r2SCAN on r2SCAN+rVV10 geometries run on pristine Co(0001), surface Co atom (bonded to 9 Co, and to 2 C of the adsorbate; 0.1 Å above the adsorbate-free surface's top heavy atom; one of 2 alike) beside reacted PhSH (split into C6H5S (on Co) and H (on Co)), 1.19 nm⁻² coverage (remark: other products may be lower) finished: ground-state Bader charge of Co = 0.13 e, QTAIM charge of Co in the presence of the core hole, including the hole's charge = 0.02 e, on-site spin magnetic moment μs of Co (ground state, no core hole) = 1.64 μ_B, on-site spin magnetic moment μs of Co (XPS final state, with core hole) = 0.35 μ_B